DFT (r2SCAN) run on reduced-density amorphous InGaZnO4 (ρ = 5.53 g cm⁻³), O atom (bonded to 1 In and 2 Ga; 1.66 Å from the defect) at interstitial H (charge -1; as a hydroxyl; nearest metals Zn at 2.4 Å, Ga at 2.4 Å, Ga at 2.5 Å, Ga at 2.6 Å and In at 2.7 Å) (remark: such values missed their lab check; a learned potential made the glass; metals trap two of the electrons, and in HSE06 such forms are almost never as stable as charge +1; includes a lasting rearrangement of the glass) finished: ¹⁷O C_Q = 5.02 MHz, asymmetry parameter η of the electric field gradient tensor = 0.47
DFT (r2SCAN) run on amorphous mixed oxide of indium, gallium and zinc in the atomic proportions 10:1:1, O atom (bonded to 3 In; 2.99 Å from the defect) at interstitial H (charge -1; as a hydroxyl; nearest metals In at 2.6 Å, In at 2.6 Å, In at 2.8 Å, In at 2.9 Å and In at 3.0 Å) (remark: such values missed their lab check; a learned potential made the glass; it may ionize in a larger cell; metals trap two of the electrons, and in HSE06 such forms are almost never as stable as charge +1; includes a lasting rearrangement of the glass) finished: ¹⁷O C_Q = 4.16 MHz, asymmetry parameter η of the electric field gradient tensor = 0.82
HSE06 on r2SCAN geometries run on amorphous mixed oxide of indium, gallium and zinc in the atomic proportions 4:2:3, O atom (bonded to 3 In and 1 Zn; 2.77 Å from the defect) at interstitial H (charge -1; as H on metal; nearest metals In at 1.9 Å, In at 1.9 Å, Zn at 3.5 Å, Zn at 3.5 Å and In at 3.6 Å) (remark: such values missed their lab check; a learned potential made the glass; usually not the lowest form at this charge; includes a lasting rearrangement of the glass) finished: ¹⁷O C_Q = 4.38 MHz
DFT (r2SCAN) run on a-GaZnO (Ga:Zn = 1:1), O atom (bonded to 1 Ga and 3 Zn; 3.45 Å from the defect) at interstitial H (charge -1; as H on metal; nearest metals Zn at 1.7 Å, Zn at 1.9 Å, Ga at 2.4 Å, Ga at 3.2 Å and Zn at 3.3 Å) (remark: such values missed their lab check; a learned potential made the glass; usually not the lowest form at this charge) finished: ¹⁷O C_Q = -2.86 MHz, asymmetry parameter η of the electric field gradient tensor = 0.33
HSE06 on r2SCAN geometries run on amorphous mixed oxide of indium, gallium and zinc in the atomic proportions 3:1:2, O atom (bonded to 2 In and 1 Zn at 2.01 to 2.14 Å), pristine, quenched model 7 (remark: such values missed their lab check; a learned potential made the glass; the sign means little, as η is near 1) finished: ¹⁷O C_Q = 3.36 MHz
DFT (r2SCAN) run on amorphous mixed oxide of indium, gallium and zinc in the atomic proportions 1:1:2, O atom (bonded to 1 Ga and 3 Zn at 1.93 to 2.04 Å), pristine, quenched model 2 (remark: such values missed their lab check; a learned potential made the glass) finished: ¹⁷O C_Q = 2.54 MHz, asymmetry parameter η of the electric field gradient tensor = 0.73
HSE06 on r2SCAN geometries run on a-InZnO (In:Zn = 1:1), O atom (bonded to 3 In and 1 Zn at 2.13 to 2.19 Å), pristine, quenched model 1 (remark: such values missed their lab check; a learned potential made the glass) finished: ¹⁷O C_Q = 3.13 MHz
LAK on r2SCAN geometries run on In2O3 in the amorphous state, O atom (bonded to 4 In; 3.02 Å from the defect) at an O vacancy (charge 0; the missing O was bonded to 3 In; nearest metals In at 1.5 Å, In at 1.8 Å, In at 3.0 Å, In at 3.6 Å and In at 3.7 Å) (remark: such values missed their lab check; a learned potential made the glass) finished: ¹⁷O C_Q = -2.37 MHz
LAK on r2SCAN geometries run on amorphous mixed oxide of indium, gallium and zinc in the atomic proportions 2:1:1, O atom (bonded to 2 In and 2 Zn at 1.94 to 2.10 Å), pristine, quenched model 4 (remark: such values missed their lab check; a learned potential made the glass) finished: ¹⁷O C_Q = 1.51 MHz
HSE06 on r2SCAN geometries run on amorphous Ga-Zn oxide (Ga:Zn = 1:2), O atom (bonded to 1 Ga and 3 Zn; 2.96 Å from the defect) at interstitial H (charge -1; as H on metal; nearest metals Zn at 1.7 Å, Zn at 1.7 Å, Zn at 2.8 Å, Ga at 2.8 Å and Zn at 3.1 Å) (remark: such values missed their lab check; a learned potential made the glass; usually not the lowest form at this charge) finished: ¹⁷O C_Q = -2.21 MHz
HSE06 on r2SCAN geometries run on amorphous mixed oxide of indium, gallium and zinc in the atomic proportions 1:2:1, O atom (bonded to 2 In and 1 Ga; 3.81 Å from the defect) (the lower in coupling of 2 such) at an O vacancy holding two H (charge 0; as two H on metals; the missing O was bonded to 3 In; nearest metals In at 2.1 Å, In at 2.1 Å, In at 2.1 Å, Ga at 3.2 Å and Zn at 3.7 Å) (remark: such values missed their lab check; a learned potential made the glass) finished: ¹⁷O C_Q = 4.50 MHz
HSE06 on r2SCAN geometries run on Ga2O3 in the amorphous state, O atom (bonded to 3 Ga; 2.62 Å from the defect) at an O vacancy (charge +2; the missing O was bonded to 3 Ga; nearest metals Ga at 1.9 Å, Ga at 2.1 Å, Ga at 2.3 Å, Ga at 3.0 Å and Ga at 3.1 Å) (remark: such values missed their lab check; a learned potential made the glass; includes a lasting rearrangement of the glass) finished: ¹⁷O C_Q = 5.95 MHz